Computed values

r2SCAN+rVV10 run on Ag(111) slab, initially bare, with Cl surface coverage of 3.5 atoms per square nanometre, 0.86 nm² supercell (remark: from a provisional projection) finished: initial mean ICOHP of intact Ag–Ag backbonds, surface Ag later bonded to 1 added Cl = -0.62 eV, ⟨ICOHP⟩ of intact Ag–Ag backbonds, after modification, surface Ag with 1 added Cl = -0.59 eV